Computed values

cubic BaCuAs [No. 198], neutral copper vacancy (VCu), supercell size: 24 atoms, reference: pure elements | r2SCAN | formation energy: 0.6 eV
tetragonal Nb14ZnSn [No. 123], neutral niobium vacancy (VNb) (site 3 of 5), supercell size: 32 atoms, reference: pure elements | r²SCAN+D3(BJ)-ATM | formation energy: 1.7 eV
triclinic Ti2Nb8Ge3Si3 [No. 1], neutral hydrogen interstitial defect (H_i), supercell size: 32 atoms, reference: pure elements | r2SCAN | formation energy: -0.3 eV
tetragonal Sc2PdAg [No. 123], neutral silver vacancy (VAg), supercell size: 32 atoms, reference: pure elements | MACE-MPA-0 (machine-learned potential) | formation energy: 1.3 eV
tetragonal LiYB4H16 [No. 111], neutral hydrogen vacancy (VH) (site 2 of 3), supercell size: 44 atoms, reference: pure elements | HSE06+D3(BJ) (remark: doubtful: it includes the strain energy of another functional's geometry) | formation energy: 1.9 eV
zirconium tritelluride (ZrTe3), neutral zirconium vacancy (VZr) in a sheet, in the tellurium-rich limit, using a cell of 32 atoms | HSE06 (remark: doubtful: it includes the strain energy of another functional's geometry) | formation energy: 1.6 eV
trigonal PdNiAuIn2 [No. 156], neutral palladium on the indium site (PdIn) (next to 3 Au and 6 Pd), supercell size: 30 atoms, reference: pure elements | PET-OMat-S (machine-learned potential) | formation energy: 0.8 eV
trigonal MnTi3C2As2 [No. 156], neutral titanium vacancy (VTi) (site 2 of 3), supercell size: 32 atoms, reference: pure elements | HSE06 (remark: doubtful: it includes the strain energy of another functional's geometry) | formation energy: 5.1 eV
CdZnSe2 [R3m], neutral Cd-on-Zn antisite (site 1 of 2), 32-atom cell, from the pure elements | r2SCAN | formation energy: 0.2 eV
trigonal Nb3AlC2N2 [No. 156], neutral nitrogen vacancy (VN) (next to 3 Al and 1 Nb), supercell size: 32 atoms, reference: pure elements | vdW-DF-cx (remark: doubtful: it includes the strain energy of another functional's geometry) | formation energy: 4.3 eV
In8P5As2Sb [Amm2], neutral H interstitial, 32-atom cell, from the pure elements | PET-MAD-S 1.6 (machine-learned potential) | formation energy: 0.9 eV
Fe3Ga [Pm-3n], neutral Fe-on-Ga antisite, 32-atom cell, Ga-rich | r²SCAN+rVV10 | formation energy: 0.6 eV
monoclinic Sb2S2Se [No. 12], neutral selenium vacancy (VSe), supercell size: 30 atoms, reference: pure elements | rVV10 | formation energy: 1.4 eV
ZnV2O6 [Amm2], neutral Zn-on-V antisite (7-fold site), 36-atom cell, from the pure elements | r2SCAN | formation energy: 9.6 eV
monoclinic GaAl6As6Sb [No. 8], neutral arsenic vacancy (VAs) (site 4 of 6), supercell size: 42 atoms, reference: pure elements | r2SCAN (remark: doubtful) | formation energy: 3.9 eV
cubic ThFe4P12 [No. 204], neutral phosphorus on the iron site (PFe), supercell size: 34 atoms, reference: pure elements | TPSS (remark: doubtful: it includes the strain energy of another functional's geometry) | formation energy: 5.1 eV